Within r²SCAN, Cu6TaNbSe8 in F-43m (at 300 K) is found to have a frequency below which phonons contribute 50% of κ$_L$ in 100 nm grains of 41 1/cm and a frequency below which phonons contribute 90% of κ$_L$ in 100 nm grains of 74 1/cm.

Within r²SCAN, Cu3VTe3Se in R3m (at 600 K) is found to have a frequency below which phonons contribute 50% of κ$_L$ in 100 nm grains of 41 1/cm and a frequency below which phonons contribute 90% of κ$_L$ in 100 nm grains of 85 1/cm.

Within r²SCAN, Ca2PdO4 in Pbam (at 600 K) is found to have a frequency below which phonons contribute 50% of κ$_L$ in 100 nm grains of 133 1/cm and a frequency below which phonons contribute 90% of κ$_L$ in 100 nm grains of 344 1/cm.

Within r²SCAN, NiInCr$_4$Se$_8$ in F$\bar{4}$3m, No. 216 (calculated at 300 K) is found to have a frequency below which phonons contribute 50% of κ$_L$ in 100 nm grains of 58 1/cm and a frequency below which phonons contribute 90% of κ$_L$ in 100 nm grains of 131 1/cm.

AgNi2CoF8 in Cmmm (at 300 K) was studied in r2SCAN+U, where its frequency below which phonons contribute 50% of κ$_L$ in 100 nm grains equals 88 1/cm and its frequency below which phonons contribute 90% of κ$_L$ in 100 nm grains equals 219 1/cm.

copper gallium ditelluride in R3m, No. 160 (calculated at 300 K) was studied in r2SCAN+rVV10, where its frequency below which phonons contribute 50% of κ$_L$ in 100 nm grains equals 50 1/cm and its frequency below which phonons contribute 90% of κ$_L$ in 100 nm grains equals 92 1/cm.

Within r2SCAN+rVV10, CdZnTeSe in I2$_1$2$_1$2$_1$, No. 24 (calculated at 300 K) is found to have a frequency below which phonons contribute 50% of κ$_L$ in 100 nm grains of 37 1/cm and a frequency below which phonons contribute 90% of κ$_L$ in 100 nm grains of 98 1/cm.

CsTi2Cl7 in P21/m (at 300 K) was studied in r2SCAN+U+rVV10, where its frequency below which phonons contribute 50% of κ$_L$ in 100 nm grains equals 38 1/cm and its frequency below which phonons contribute 90% of κ$_L$ in 100 nm grains equals 296 1/cm.